- orthorhombic ZnSb(010) slab, 3.9 Å film: HSE06@PBE E_vac − E_CBM 3.48 eV